First-principles data

Q: What does r2SCAN+U give for TlMnF4 [#15]?
A: The calculated density is 6.10 g cm⁻³ and the formation energy with respect to competing phases is -28 meV/atom.

Q: What does DFT (r2SCAN) give for K3Ti4F18 [#146]?
A: The calculated density is 2.90 g cm⁻³, the formation energy with respect to competing phases is 24 meV/atom, the cohesive energy (E_coh) is 5.06 eV atom⁻¹ and the D(E_F) is 0.36 per eV per atom.

Task: estimate the DFT (r2SCAN) result for Li5Pd6Pb3 [Cm].
Answer: calculated density 8.90 g cm⁻³, formation energy with respect to competing phases 85 meV/atom, cohesive energy (E_coh) 3.28 eV atom⁻¹ and D(E_F) 0.34 per eV per atom

Q: What does DFT (r2SCAN) give for Y4Fe3C3 [P-43n]?
A: The volume per atom is 19 A^3/atom.

Task: estimate the DFT (PBE) result for YTaWB6 [#183].
Answer: calculated density 9.74 g cm⁻³, formation energy with respect to competing phases 89 meV/atom, cohesive energy (E_coh) 7.00 eV atom⁻¹ and D(E_F) 0.24 per eV per atom

Q: What does DFT (PBE) give for Ti6IrSb [#200]?
A: The bulk elastic modulus is 138 GPa.

Q: What does DFT (r2SCAN) give for Ba2Ir2Pt2B [#44]?
A: The net spin moment is 0.0 Bohr magnetons per atom.

Task: estimate the r2SCAN+rVV10 result for Li11Sb2N7 [#1].
Answer: net spin moment 0.0 Bohr magnetons per atom

Q: What does DFT (r2SCAN) give for Na5CoO4F2 [#2]?
A: The calculated density is 2.96 g cm⁻³, the formation energy with respect to competing phases is 42 meV/atom and the cohesive energy (E_coh) is 3.82 eV atom⁻¹.

Task: estimate the hybrid DFT (HSE06) result for TiSiO4 [#216].
Answer: computed smallest direct gap 6.19 eV, calculated density 1.91 g cm⁻³ and formation energy with respect to competing phases 36 meV/atom

Task: estimate the DFT (PBE) result for Sr2NH [R-3m].
Answer: E_f -0.6 eV atom⁻¹

Task: estimate the DFT (r2SCAN) result for Ta2NiC [#194].
Answer: calculated density 13.55 g cm⁻³, formation energy with respect to competing phases 204 meV/atom, cohesive energy (E_coh) 7.43 eV atom⁻¹ and D(E_F) 0.30 per eV per atom

Q: What does DFT (r2SCAN) give for La2RhAu [#38]?
A: The volume per atom is 26 A^3/atom.

Task: estimate the DFT (r2SCAN) result for Na5Mg3Mn2Se10 [#12].
Answer: E_f -1.1 eV atom⁻¹

Q: What does DFT (r2SCAN) give for Rb2TiH6 [#187]?
A: The calculated density is 2.08 g cm⁻³ and the cohesive energy (E_coh) is 2.35 eV atom⁻¹.

Q: What does r2SCAN+D4 give for RhOBr [#59]?
A: The exfoliation energy per unit area is 15.8 meV/Å² and the depth of the freestanding layer's conduction band minimum below the vacuum level is 4.98 eV.

Task: estimate the DFT (r2SCAN) result for ordered Cs0.5Na0.5AsO3 [#5].
Answer: volume per atom 19 A^3/atom

Q: What does DFT (PBE) give for cubic Zr2C [Fd-3m]?
A: The E_f is -0.7 eV atom⁻¹.

Q: What does DFT (r2SCAN) give for perovskite RbCuF3 [#140]?
A: The spin polarisation of the current along its most favourable direction is 0.0 %, the largest altermagnetic band splitting is 0.00 eV and the mean altermagnetic band splitting is 0.000 eV.

Q: What does DFT (r2SCAN) give for Ba2SrMoO6 [C2/m]?
A: The volume per atom is 16 A^3/atom.

Q: What does r2SCAN+U+rVV10 give for K2NaCrCl6 [#225]?
A: The calculated density is 2.45 g cm⁻³ and the formation energy with respect to competing phases is 9 meV/atom.

Q: What does DFT (r2SCAN) give for Rb2Ba9O9 [#139]?
A: The volume per atom is 26 A^3/atom.

Q: What does hybrid DFT (HSE06) give for spinel Co2TiO4 [#227]?
A: The volume per atom is 11 A^3/atom.

Q: What does DFT (r2SCAN) give for Cs2AsF5 [Cm]?
A: The E_f is -2.7 eV atom⁻¹.

Task: estimate the DFT (r2SCAN) result for LiLa2Ni2N3 [#71].
Answer: net spin moment 0.0 Bohr magnetons per atom

Q: What does DFT (r2SCAN) give for KAlTe2 [#15]?
A: The calculated density is 3.58 g cm⁻³ and the cohesive energy (E_coh) is 3.19 eV atom⁻¹.

Q: What does DFT (r2SCAN) give for CsMnFeSb2 [P42/mmc]?
A: The calculated density is 5.27 g cm⁻³, the formation energy with respect to competing phases is 55 meV/atom, the cohesive energy (E_coh) is 3.02 eV atom⁻¹ and the D(E_F) is 0.30 per eV per atom.

Task: estimate the DFT (r2SCAN) result for RbBaBi [#62].
Answer: net spin moment 0.0 Bohr magnetons per atom

Q: What does DFT (r2SCAN) give for Ba2Fe2OSe2F2 [#139]?
A: The E_f is -2.3 eV atom⁻¹.

Task: estimate the r2SCAN+rVV10 result for CuGa [#221].
Answer: calculated density 8.29 g cm⁻³, formation energy with respect to competing phases 156 meV/atom, cohesive energy (E_coh) 3.54 eV atom⁻¹ and D(E_F) 0.32 per eV per atom

Task: estimate the DFT (r2SCAN) result for Cs4Ag2Te3 [#15].
Answer: volume per atom 49 A^3/atom

Task: estimate the DFT (PBE) result for CaOs2B2 [#70] (spin polarization neglected).
Answer: volume per atom 15 A^3/atom